First-principles data

* tetragonal CuPdTa4 (P4/mmm, No. 123): vdW-DF3-opt1 (remark: doubtful) density of electronic states g(E) within roughly 0.2 eV on either side of the Fermi level 0.955 states/eV per atom
* Co3Si (P63/mmc), +1.5% uniaxial strain along [1-100]: PBEsol density of electronic states g(E) within roughly 0.2 eV on either side of the Fermi level 1.141 states/eV per atom, strain energy per atom 2.667 meV atom⁻¹, uniaxial stress (tension positive) 5.471 GPa
* Nb2Ge3 (C2/m): N12 density of electronic states g(E) within roughly 0.2 eV on either side of the Fermi level 0.336 states/eV per atom
* tetragonal ZnPdLa2As2O2 (P-4m2, No. 115): r2SCAN density of electronic states g(E) within roughly 0.2 eV on either side of the Fermi level 0.443 states/eV per atom
* ZrAgZn (P-62m): r2SCAN+SOC density of electronic states g(E) within roughly 0.2 eV on either side of the Fermi level 0.755 states/eV per atom
* tetragonal V3B2 (P4/mbm, No. 127): vdW-DF-cx density of electronic states g(E) within roughly 0.2 eV on either side of the Fermi level 0.371 states/eV per atom
* triclinic RuN4 (P-1, No. 2): r2SCAN+D3(BJ) (remark: doubtful: the average over energy may be far from the value at the Fermi level itself, and can even change the other way) density of electronic states g(E) within roughly 0.2 eV on either side of the Fermi level 0.266 states/eV per atom
* monoclinic Cr2La2C3 (C2/m, No. 12): PBEsol density of electronic states g(E) within roughly 0.2 eV on either side of the Fermi level 0.642 states/eV per atom
* monoclinic AgAu (P21/m, No. 11): SCAN+rVV10 density of electronic states g(E) within roughly 0.2 eV on either side of the Fermi level 0.246 states/eV per atom, mean Fermi speed 12.14 10⁵ m/s
* tetragonal AlCu2Ti (P4/mmm, No. 123): r2SCAN+SOC density of electronic states g(E) within roughly 0.2 eV on either side of the Fermi level 0.463 states/eV per atom, largest local magnetic moment (spin contribution) 0.703 Bohr magnetons, maximum absolute site-resolved orbital moment m_orb 0.009 Bohr magnetons
* cubic HfPo (Fm-3m, No. 225): WC density of electronic states g(E) within roughly 0.2 eV on either side of the Fermi level 1.117 states/eV per atom
* tetragonal Au6PdMg (I4/mmm, No. 139): TPSS density of electronic states g(E) within roughly 0.2 eV on either side of the Fermi level 0.302 states/eV per atom
* tetragonal CuPt4Ni3 (P4/mmm, No. 123), +1% uniaxial strain along [001]: LDA density of electronic states g(E) within roughly 0.2 eV on either side of the Fermi level 1.508 states/eV per atom, spin polarisation near the Fermi level -28.23 %, largest local magnetic moment (spin contribution) 0.576 Bohr magnetons, MCA energy (positive for easy-axis anisotropy) 0.232 meV atom⁻¹, uniaxial magnetocrystalline anisotropy constant Ku (positive for easy axis) 2.941 MJ/m³, orbital moment of the most magnetic element 0.001 Bohr magnetons
* trigonal In2Au2Cu (P-3m1, No. 164): vdW-DF2 density of electronic states g(E) within roughly 0.2 eV on either side of the Fermi level 0.235 states/eV per atom
* WMoRuNi (Pmm2), +1.6% uniaxial strain along [010], other dimensions held: PBEsol density of electronic states g(E) within roughly 0.2 eV on either side of the Fermi level 0.970 states/eV per atom, mean Fermi speed 3.470 10⁵ m/s, strain energy per atom 5.135 meV atom⁻¹, uniaxial stress (tension positive) 7.690 GPa
* AuBi (Pmma): r2SCAN+D3(BJ) density of electronic states g(E) within roughly 0.2 eV on either side of the Fermi level 0.495 states/eV per atom